Calculated properties

SiH3OH(a) → SiH2OH(a) + H(a) on the Mo(321) facet; r2SCAN+rVV10//rev-vdW-DF2 (remark: the same calculation in rev-vdW-DF2 missed its lab check; it probably has a faster way to split); activation barrier from the adsorbed reactant 0.08 eV; energy of the transition state relative to the gas-phase reactant -2.66 eV
Ru(10-15): NCCN* → 2 CN*; RPBE//rev-vdW-DF2; activation barrier from the adsorbed reactant 0.13 eV
*SiF3I → *SiF3 + *I on t-MoSi2(112) (tetragonal phase, Si-terminated); r2SCAN+rVV10//rev-vdW-DF2 (remark: the same calculation in rev-vdW-DF2 missed its lab check); activation barrier from the adsorbed reactant 0.39 eV; energy of the transition state relative to the gas-phase reactant -0.01 eV
the reaction CHCHCCHCHC* → CCHCHC* + C2H2* on Co(0001); r2SCAN+rVV10//rev-vdW-DF2 (remark: the same calculation in rev-vdW-DF2 missed its lab check; its magnetic state may differ from rev-vdW-DF2's); activation barrier from the adsorbed reactant 0.93 eV
the reaction SiH2OCH(CH2N(CH3)2)(CH3)* → dmap* + SiH2* on Ni/Si-terminated NiSi(010) (axes b < a < c), dmap: 1-dimethylamino-2-propoxide; optB88-vdW//rev-vdW-DF2 (remark: the same calculation in rev-vdW-DF2 missed its lab check); activation barrier from the adsorbed reactant 0.04 eV
reaction Ir(cod)(Cp)* → Ir(cod)* + (Cp)* on Ir(111), cod: 1,5-cyclooctadiene; rev-vdW-DF2 (remark: this method missed its lab check; the saddle is mainly another motion than the bond's breaking); activation barrier from the adsorbed reactant 1.08 eV; energy of the transition state relative to the gas-phase reactant -0.14 eV
breakdown of CF3C(O)CC(O)CF(O)O already adsorbed on copper (111) into CF3C(O)CCO* and OCFO*; r2SCAN+rVV10//rev-vdW-DF2 (remark: the same calculation in rev-vdW-DF2 missed its lab check); activation barrier from the adsorbed reactant 0.68 eV
C2H2* → 2 CH* on Si-precovered Rh(111) (15.9 Si/nm²), 1.01 nm² surface supercell; optB88-vdW//rev-vdW-DF2 (remark: the same calculation in rev-vdW-DF2 missed its lab check on clean surfaces' barriers); activation barrier from the adsorbed reactant 1.03 eV; reverse activation barrier from the separately adsorbed products 1.43 eV; energy of the transition state relative to the gas-phase reactant -0.93 eV
bond scission in adsorbed HCO yielding CO* + H* on the Si/Ti-terminated (131) plane of the C54 polymorph of TiSi2 (Miller indices for a < b < c); rev-vdW-DF2 (remark: this method missed its lab check); activation barrier from the adsorbed reactant 0.63 eV
the reaction Ta(NH)Br4* → TaNBr4* + H* on N-terminated ε-TaN(10-11); rev-vdW-DF2 (remark: this method missed its lab check); activation barrier from the adsorbed reactant 0.95 eV
elementary step Hf(NH)Br* → Hf(NH)* + Br* at the Hf/N-terminated (100) surface of HfN; r2SCAN+rVV10//rev-vdW-DF2 (remark: the same calculation in rev-vdW-DF2 missed its lab check; the program warned about an electronic state); activation barrier from the adsorbed reactant 0.91 eV
the reaction H2* → 2 H* on Al/Rh-terminated RhAl(110); optB88-vdW//rev-vdW-DF2 (remark: the same calculation in rev-vdW-DF2 missed its lab check; it probably has a faster way to split); activation barrier from the adsorbed reactant 0.03 eV; energy of the transition state relative to the gas-phase reactant -0.38 eV
bond scission of adsorbed SiBr3CH3 that gives SiBr3* and CH3* on the Si-terminated (10-12) surface of NbSi2; optB88-vdW//rev-vdW-DF2 (remark: the same calculation in rev-vdW-DF2 missed its lab check; only an estimate, as no saddle converged; further bonds break past the saddle); activation barrier from the adsorbed reactant 1.33 eV; energy of the transition state relative to the gas-phase reactant 0.76 eV
decomposition of adsorbed COH to adsorbed OH and adsorbed atomic carbon on Al/Ni-terminated NiAl(110); r2SCAN+rVV10//rev-vdW-DF2 (remark: the same calculation in rev-vdW-DF2 missed its lab check); activation barrier from the adsorbed reactant 0.30 eV
the reaction W(C6H6)2* → W(C6H6)* + C6H6* on Si-terminated tetragonal WSi2(112); rev-vdW-DF2 (remark: this method missed its lab check; the path may rise further; the barrier may be far too high, as the path may not begin at the reactant's lowest pose; only an estimate, as no saddle converged); activation barrier from the adsorbed reactant 2.15 eV; energy of the transition state relative to the gas-phase reactant 0.86 eV
bond cleavage in CH2CCH2* yielding CH2CCH* and H* on the Mo/N-terminated (001) facet of β-phase Mo2N; optB88-vdW//rev-vdW-DF2 (remark: the same calculation in rev-vdW-DF2 missed its lab check); activation barrier from the adsorbed reactant 0.54 eV; energy of the transition state relative to the gas-phase reactant -2.35 eV
the reaction CH3C(CH3)N* → CH3C(CH2)N* + H* on Si-terminated NiSi2(111); r2SCAN+rVV10//rev-vdW-DF2 (remark: the same calculation in rev-vdW-DF2 missed its lab check); activation barrier from the adsorbed reactant 1.20 eV
CH2OH_ads → CHOH_ads + H_ads on aluminum-terminated Al3Ta(110); RPBE//rev-vdW-DF2; activation barrier from the adsorbed reactant 1.79 eV
CH3CH2CH2CH_ads → CH3CH2CH2C_ads + H_ads on silicon-terminated Mo3Si(110); r2SCAN+rVV10//rev-vdW-DF2 (remark: the same calculation in rev-vdW-DF2 missed its lab check); activation barrier from the adsorbed reactant 0.46 eV